Calculated properties

MgO2Zn (No. 166) ((0001)-plane biaxial strain: -1.6%) was studied in PBE0@PBE, where its calculated band gap equals 5.00 eV. Experimentally, Mg0.5Zn0.5O (alloy) has a band gap of 4.5 eV (film).